DFT results

Task: estimate the DFT (r2SCAN) result for InZnZrSc in Pmmm.
Answer: mean atoms-in-molecules (AIM) basin volume for Sc 12.6 Å³, mean atoms-in-molecules (AIM) basin volume for Zr 19.0 Å³, mean atoms-in-molecules (AIM) basin volume for Zn 22.1 Å³ and mean atoms-in-molecules (AIM) basin volume for In 27.6 Å³

Q: What does r2SCAN+rVV10 give for AgTe2Se3 in I4/mmm?
A: The mean atoms-in-molecules (AIM) basin volume for Ag is 18.9 Å³, the mean atoms-in-molecules (AIM) basin volume for Te is 29.2 Å³ and the mean atoms-in-molecules (AIM) basin volume for Se is 25.1 Å³.

Task: estimate the DFT (r2SCAN) result for ScAgZnGa in F-43m.
Answer: mean atoms-in-molecules (AIM) basin volume for Sc 11.6 Å³, mean atoms-in-molecules (AIM) basin volume for Ag 19.9 Å³, mean atoms-in-molecules (AIM) basin volume for Zn 16.8 Å³ and mean atoms-in-molecules (AIM) basin volume for Ga 19.2 Å³

Task: estimate the DFT (r2SCAN) result for Sc$_{7}$Te in Cmcm.
Answer: mean atoms-in-molecules (AIM) basin volume for Sc 22.2 Å³ and mean atoms-in-molecules (AIM) basin volume for Te 36.2 Å³

Q: What does DFT (r2SCAN) give for TlBe2F5 in C2/c?
A: The mean atoms-in-molecules (AIM) basin volume for Tl is 31.0 Å³, the mean atoms-in-molecules (AIM) basin volume for Be is 1.3 Å³ and the mean atoms-in-molecules (AIM) basin volume for F is 15.8 Å³.

Task: estimate the r2SCAN+U+rVV10 result for VYRbCl$_{6}$ in P$\bar{3}$1c.
Answer: mean atoms-in-molecules (AIM) basin volume for Rb 28.6 Å³, mean atoms-in-molecules (AIM) basin volume for Y 13.9 Å³, mean atoms-in-molecules (AIM) basin volume for V 11.4 Å³ and mean atoms-in-molecules (AIM) basin volume for Cl 33.2 Å³

Task: estimate the r2SCAN+rVV10 result for Fe$_{2}$Ra$_{4}$S$_{4}$I$_{5}$ in I4/m.
Answer: mean atoms-in-molecules (AIM) basin volume for Ra 31.5 Å³, mean atoms-in-molecules (AIM) basin volume for Fe 11.4 Å³, mean atoms-in-molecules (AIM) basin volume for S 28.8 Å³ and mean atoms-in-molecules (AIM) basin volume for I 50.3 Å³

Q: What does r2SCAN+rVV10 give for La$_{6}$PSe$_{2}$S$_{3}$ in C2/m?
A: The mean atoms-in-molecules (AIM) basin volume for La is 22.8 Å³, the mean atoms-in-molecules (AIM) basin volume for P is 31.8 Å³, the mean atoms-in-molecules (AIM) basin volume for Se is 32.3 Å³ and the mean atoms-in-molecules (AIM) basin volume for S is 28.5 Å³.

Q: What does DFT (r2SCAN) give for Pd$_{21}$La$_{2}$Si$_{6}$ in Fm$\bar{3}$m?
A: The mean atoms-in-molecules (AIM) basin volume for La is 19.4 Å³, the mean atoms-in-molecules (AIM) basin volume for Pd is 17.2 Å³ and the mean atoms-in-molecules (AIM) basin volume for Si is 9.6 Å³.

Q: What does DFT (r2SCAN) give for Ga$_{4}$Au$_{3}$Cu$_{4}$ in P1?
A: The mean atoms-in-molecules (AIM) basin volume for Cu is 12.5 Å³, the mean atoms-in-molecules (AIM) basin volume for Au is 19.9 Å³ and the mean atoms-in-molecules (AIM) basin volume for Ga is 13.7 Å³.

Task: estimate the DFT (r2SCAN) result for BaAg2Ga2 in P4/nmm.
Answer: mean atoms-in-molecules (AIM) basin volume for Ba 26.8 Å³, mean atoms-in-molecules (AIM) basin volume for Ag 24.4 Å³ and mean atoms-in-molecules (AIM) basin volume for Ga 21.0 Å³

Task: estimate the r2SCAN+rVV10 result for AuBa$_{6}$N$_{2}$ in C2/m.
Answer: mean atoms-in-molecules (AIM) basin volume for Ba 44.2 Å³, mean atoms-in-molecules (AIM) basin volume for Au 54.0 Å³ and mean atoms-in-molecules (AIM) basin volume for N 24.0 Å³

Q: What does DFT (r2SCAN) give for NaAuI$_{4}$O$_{12}$ in P1?
A: The mean atoms-in-molecules (AIM) basin volume for Na is 9.6 Å³, the mean atoms-in-molecules (AIM) basin volume for Au is 18.6 Å³, the mean atoms-in-molecules (AIM) basin volume for I is 16.3 Å³ and the mean atoms-in-molecules (AIM) basin volume for O is 15.7 Å³.

Q: What does r2SCAN+rVV10 give for Li$_{2}$RbSb in Pmmn?
A: The mean atoms-in-molecules (AIM) basin volume for Rb is 33.9 Å³, the mean atoms-in-molecules (AIM) basin volume for Li is 4.4 Å³ and the mean atoms-in-molecules (AIM) basin volume for Sb is 73.6 Å³.

Q: What does DFT (r2SCAN) give for MnCoS$_{4}$ in P2$_{1}$/c?
A: The mean atoms-in-molecules (AIM) basin volume for Co is 10.7 Å³, the mean atoms-in-molecules (AIM) basin volume for Mn is 11.0 Å³ and the mean atoms-in-molecules (AIM) basin volume for S is 19.6 Å³.

Task: estimate the DFT (r2SCAN) result for Zn$_{2}$Au$_{2}$MgSc in P$\bar{3}$m1.
Answer: mean atoms-in-molecules (AIM) basin volume for Sc 11.4 Å³, mean atoms-in-molecules (AIM) basin volume for Mg 6.1 Å³, mean atoms-in-molecules (AIM) basin volume for Au 28.0 Å³ and mean atoms-in-molecules (AIM) basin volume for Zn 15.8 Å³

Q: What does r2SCAN+rVV10 give for 12R-PbI$_{2}$?
A: The mean atoms-in-molecules (AIM) basin volume for Pb is 26.8 Å³ and the mean atoms-in-molecules (AIM) basin volume for I is 49.8 Å³.

Q: What does r2SCAN+rVV10 give for AuLa$_{2}$Sb in Cmcm?
A: The mean atoms-in-molecules (AIM) basin volume for La is 24.3 Å³, the mean atoms-in-molecules (AIM) basin volume for Au is 33.7 Å³ and the mean atoms-in-molecules (AIM) basin volume for Sb is 42.4 Å³.

Task: estimate the DFT (r2SCAN) result for GaZn$_{2}$Ag in Imm2.
Answer: mean atoms-in-molecules (AIM) basin volume for Ag 17.6 Å³, mean atoms-in-molecules (AIM) basin volume for Zn 14.5 Å³ and mean atoms-in-molecules (AIM) basin volume for Ga 16.1 Å³

Task: estimate the DFT (r2SCAN) result for UPdCu$_{4}$ in F-43m.
Answer: mean atoms-in-molecules (AIM) basin volume for U 19.0 Å³, mean atoms-in-molecules (AIM) basin volume for Pd 18.4 Å³ and mean atoms-in-molecules (AIM) basin volume for Cu 12.6 Å³

Task: estimate the DFT (r2SCAN) result for Mg$_{9}$SrBa$_{2}$ in R$\bar{3}$m.
Answer: mean atoms-in-molecules (AIM) basin volume for Ba 33.4 Å³, mean atoms-in-molecules (AIM) basin volume for Sr 25.1 Å³ and mean atoms-in-molecules (AIM) basin volume for Mg 31.2 Å³

Task: estimate the DFT (r2SCAN) result for Sn$_{2}$AlMg$_{3}$ in Cmmm.
Answer: mean atoms-in-molecules (AIM) basin volume for Mg 7.5 Å³, mean atoms-in-molecules (AIM) basin volume for Al 28.9 Å³ and mean atoms-in-molecules (AIM) basin volume for Sn 39.6 Å³

Q: What does DFT (r2SCAN) give for Rh$_{3}$Co$_{3}$Mo$_{2}$ in Amm2?
A: The mean atoms-in-molecules (AIM) basin volume for Mo is 13.0 Å³, the mean atoms-in-molecules (AIM) basin volume for Co is 11.3 Å³ and the mean atoms-in-molecules (AIM) basin volume for Rh is 14.7 Å³.

Task: estimate the DFT (r2SCAN) result for LiVTe2 in C2/m.
Answer: mean atoms-in-molecules (AIM) basin volume for Li 4.0 Å³, mean atoms-in-molecules (AIM) basin volume for V 12.3 Å³ and mean atoms-in-molecules (AIM) basin volume for Te 38.8 Å³

Task: estimate the r2SCAN+rVV10 result for La$_{6}$P$_{5}$S in C2/m.
Answer: mean atoms-in-molecules (AIM) basin volume for La 22.4 Å³, mean atoms-in-molecules (AIM) basin volume for P 32.6 Å³ and mean atoms-in-molecules (AIM) basin volume for S 29.9 Å³

Task: estimate the DFT (r2SCAN) result for OsCoCe in Imma.
Answer: mean atoms-in-molecules (AIM) basin volume for Ce 17.9 Å³, mean atoms-in-molecules (AIM) basin volume for Co 13.4 Å³ and mean atoms-in-molecules (AIM) basin volume for Os 19.4 Å³

Task: estimate the DFT (r2SCAN) result for Ba2CaZn3F12 in R-3m.
Answer: mean atoms-in-molecules (AIM) basin volume for Ba 25.5 Å³, mean atoms-in-molecules (AIM) basin volume for Ca 12.5 Å³, mean atoms-in-molecules (AIM) basin volume for Zn 8.5 Å³ and mean atoms-in-molecules (AIM) basin volume for F 14.0 Å³

Q: What does DFT (r2SCAN) give for RuV in P2/m?
A: The mean atoms-in-molecules (AIM) basin volume for V is 9.4 Å³ and the mean atoms-in-molecules (AIM) basin volume for Ru is 17.5 Å³.

Task: estimate the DFT (r2SCAN) result for Sc$_{3}$AsS in Pnma.
Answer: mean atoms-in-molecules (AIM) basin volume for Sc 13.4 Å³, mean atoms-in-molecules (AIM) basin volume for As 29.5 Å³ and mean atoms-in-molecules (AIM) basin volume for S 26.0 Å³

Q: What does DFT (r2SCAN) give for GaZrH in Pnma?
A: The mean atoms-in-molecules (AIM) basin volume for Zr is 14.3 Å³, the mean atoms-in-molecules (AIM) basin volume for Ga is 18.6 Å³ and the mean atoms-in-molecules (AIM) basin volume for H is 5.9 Å³.

Q: What does DFT (r2SCAN) give for Rh$_{4}$La$_{3}$Ge$_{2}$ in C2/m?
A: The mean atoms-in-molecules (AIM) basin volume for La is 22.1 Å³, the mean atoms-in-molecules (AIM) basin volume for Rh is 22.9 Å³ and the mean atoms-in-molecules (AIM) basin volume for Ge is 18.6 Å³.

Task: estimate the DFT (r2SCAN) result for Zn$_{6}$Au$_{2}$Ca in P4/mmm.
Answer: mean atoms-in-molecules (AIM) basin volume for Ca 13.8 Å³, mean atoms-in-molecules (AIM) basin volume for Au 26.7 Å³ and mean atoms-in-molecules (AIM) basin volume for Zn 14.7 Å³